Computed values

Crystal & Symmetry & Case & Functional & Remark & Result \\
\hline
tetragonal rutile tin dioxide & - & Au interstitial ($\mathrm{Au_{i}}$) & r²SCAN with HSE06 band edges & a lower state may be missing; an unsure finite-size correction & ZPL energy for electron capture by the +3 charge state 1.58 eV; reorganisation energy λ for electron capture by a centre of charge +3 1.14 eV; mean phonon energy ħω for electron capture at q = +3 47 meV; lower-bound estimate of the Huang–Rhys parameter S for electron trapping in charge state +3 24.1; classical CC-diagram barrier to nonradiative electron trapping by a defect of charge +3 0.04 eV \\
3C-silicon carbide & - & Cr substitutional on C ($\mathrm{Cr_{C}}$) & HSE06 hybrid DFT & this method missed its lab check on levels & ZPL energy for electron capture by the +2 charge state 1.60 eV; reorganisation energy λ for electron capture by a centre of charge +2 0.33 eV; mean phonon energy ħω for electron capture at q = +2 76 meV; lower-bound estimate of the Huang–Rhys parameter S for electron trapping in charge state +2 4.4; classical CC-diagram barrier to nonradiative electron trapping by a defect of charge +2 1.20 eV; peak photon energy emitted if electron capture by the +2 charge state is radiative 1.27 eV \\
beta-silicon nitride & P6$_{3}$/m, No. 176 & Na substitutional on Si ($\mathrm{Na_{Si}}$) & r²SCAN with HSE06 band edges & an unsure finite-size correction & ZPL energy for electron capture by the -2 charge state 3.16 eV; reorganisation energy λ for electron capture by a centre of charge -2 1.09 eV; emission bandwidth at 300 K for electron capture by a center of charge -2 0.75 eV \\
h-BN & P63/mmc & Sn on B's site & HSE06 hybrid DFT & this method missed its lab check on levels & ZPL energy for hole capture by the -1 charge state 2.81 eV; Franck–Condon relaxation energy on hole trapping by the -1 charge state 0.70 eV; mean energy of the phonons coupled to hole capture by a centre of charge -1 85 meV; ΔE$_{b}$ (classical, nonradiative hole capture, q = -1) 1.60 eV; vertical emission energy for radiative hole capture by the -1 state 2.12 eV; emission linewidth at 300 K for hole capture by the -1 charge state 0.59 eV \\
2H-WS2 & P63/mmc & interstitial H & r²SCAN+rVV10 with HSE06 band edges & a charge may not be stable; not checked against measurements & ZPL energy for hole capture by the 0 charge state 0.99 eV; Franck–Condon relaxation energy on hole trapping by the 0 charge state 0.58 eV; mean energy of the phonons coupled to hole capture by a centre of charge 0 58 meV; HR factor S, lower limit (h⁺ capture, charge state 0) 10.0; ΔE$_{b}$ (classical, nonradiative hole capture, q = 0) 0.07 eV \\
sinoite (disilicon dinitride oxide) & - & Ti interstitial ($\mathrm{Ti_{i}}$) & DD-RSH-CAM & a lower state may be missing; this method missed its lab check on levels & ZPL energy for hole capture by the +1 charge state 4.98 eV; Franck–Condon relaxation energy on hole trapping by the +1 charge state 0.82 eV; mean energy of the phonons coupled to hole capture by a centre of charge +1 82 meV; HR factor S, lower limit (h⁺ capture, charge state +1) 9.9; ΔE$_{b}$ (classical, nonradiative hole capture, q = +1) 5.31 eV; vertical emission energy for radiative hole capture by the +1 state 4.16 eV \\
GeSi$_{3}$ & P$\bar{4}$m2, No. 115 & Ca substitutional on Si ($\mathrm{Ca_{Si}}$), ordered alloy, Wyckoff position 2g with 2 Si and 2 Ge neighbors at an average distance of 2.38 Å & HSE06 hybrid DFT & may be too deep; this method missed its lab check on levels & ZPL energy for electron capture by the 0 charge state 0.52 eV \\
3R-MoS2 & R3m & interstitial W & r²SCAN+rVV10 with HSE06 band edges & a lower state may be missing & ZPL energy for electron capture by the +2 charge state 0.85 eV; reorganisation energy λ for electron capture by a centre of charge +2 0.06 eV; emission bandwidth at 300 K for electron capture by a center of charge +2 0.13 eV \\
anatase (titanium dioxide) & - & Mo interstitial ($\mathrm{Mo_{i}}$) & DD-RSH-CAM & a lower state may be missing; an unsure finite-size correction; this method missed its lab check on levels & ZPL energy for electron capture by the +6 charge state 2.50 eV; reorganisation energy λ for electron capture by a centre of charge +6 1.02 eV; mean phonon energy ħω for electron capture at q = +6 94 meV; lower-bound estimate of the Huang–Rhys parameter S for electron trapping in charge state +6 10.9; classical CC-diagram barrier to nonradiative electron trapping by a defect of charge +6 0.53 eV; peak photon energy emitted if electron capture by the +6 charge state is radiative 1.47 eV \\
ferroelectric orthorhombic hafnium oxide & - & Pd substitutional on Hf ($\mathrm{Pd_{Hf}}$) & HSE06 hybrid DFT & - & ZPL energy for electron capture by the -1 charge state 3.25 eV; reorganisation energy λ for electron capture by a centre of charge -1 1.36 eV; mean phonon energy ħω for electron capture at q = -1 73 meV; lower-bound estimate of the Huang–Rhys parameter S for electron trapping in charge state -1 18.6; classical CC-diagram barrier to nonradiative electron trapping by a defect of charge -1 0.65 eV; peak photon energy emitted if electron capture by the -1 charge state is radiative 1.89 eV \\
B-niobium pentoxide & - & Sc substitutional on Nb ($\mathrm{Sc_{Nb}}$) & DD-RSH-CAM & - & ZPL energy for electron capture by the -1 charge state 2.92 eV; reorganisation energy λ for electron capture by a centre of charge -1 1.76 eV; mean phonon energy ħω for electron capture at q = -1 53 meV; lower-bound estimate of the Huang–Rhys parameter S for electron trapping in charge state -1 33.0; classical CC-diagram barrier to nonradiative electron trapping by a defect of charge -1 0.19 eV; peak photon energy emitted if electron capture by the -1 charge state is radiative 1.17 eV \\
rhombohedral lithium niobate & R3c, No. 161 & Cu substitutional on Li ($\mathrm{Cu_{Li}}$) & r²SCAN with HSE06 band edges & this method missed its lab check on levels & ZPL energy for electron capture by the +2 charge state 2.99 eV; reorganisation energy λ for electron capture by a centre of charge +2 0.98 eV; mean phonon energy ħω for electron capture at q = +2 64 meV; lower-bound estimate of the Huang–Rhys parameter S for electron trapping in charge state +2 15.2; classical CC-diagram barrier to nonradiative electron trapping by a defect of charge +2 1.04 eV; emission bandwidth at 300 K for electron capture by a center of charge +2 0.64 eV \\
Dy2O3 & Ia-3 & N on O's site & DD-RSH-CAM & this method missed its lab check on levels & ZPL energy for hole capture by the -1 charge state 3.49 eV; Franck–Condon relaxation energy on hole trapping by the -1 charge state 1.06 eV; mean energy of the phonons coupled to hole capture by a centre of charge -1 49 meV; HR factor S, lower limit (h⁺ capture, charge state -1) 21.8; ΔE$_{b}$ (classical, nonradiative hole capture, q = -1) 1.39 eV; vertical emission energy for radiative hole capture by the -1 state 2.43 eV \\
InAl$_{7}$N$_{8}$ & Cm, No. 8 & W interstitial ($\mathrm{W_{i}}$), ordered phase of the alloy & r²SCAN with HSE06 band edges & a lower state may be missing; an unsure finite-size correction & ZPL energy for electron capture by the +3 charge state 2.43 eV; reorganisation energy λ for electron capture by a centre of charge +3 0.58 eV; mean phonon energy ħω for electron capture at q = +3 79 meV; lower-bound estimate of the Huang–Rhys parameter S for electron trapping in charge state +3 7.4; classical CC-diagram barrier to nonradiative electron trapping by a defect of charge +3 1.48 eV; emission bandwidth at 300 K for electron capture by a center of charge +3 0.53 eV \\
beta-Ga2O3 & C2/m & Mg on Ga's site, on the 4i site with 6 O neighbours at a mean 2.00 Å & r²SCAN with HSE06 band edges + a polaron self-interaction correction & this method missed its lab check on levels & ZPL energy for electron capture by the 0 charge state 2.92 eV; reorganisation energy λ for electron capture by a centre of charge 0 1.08 eV; mean phonon energy ħω for electron capture at q = 0 55 meV; lower-bound estimate of the Huang–Rhys parameter S for electron trapping in charge state 0 19.7; classical CC-diagram barrier to nonradiative electron trapping by a defect of charge 0 0.78 eV; emission bandwidth at 300 K for electron capture by a center of charge 0 0.65 eV \\
magnesium oxide & - & Ti substitutional on Mg ($\mathrm{Ti_{Mg}}$) & HSE06 hybrid DFT & this method missed its lab check on levels & ZPL energy for electron capture by the +2 charge state 3.48 eV; reorganisation energy λ for electron capture by a centre of charge +2 1.32 eV; mean phonon energy ħω for electron capture at q = +2 82 meV; lower-bound estimate of the Huang–Rhys parameter S for electron trapping in charge state +2 16.1; classical CC-diagram barrier to nonradiative electron trapping by a defect of charge +2 0.88 eV; peak photon energy emitted if electron capture by the +2 charge state is radiative 2.16 eV \\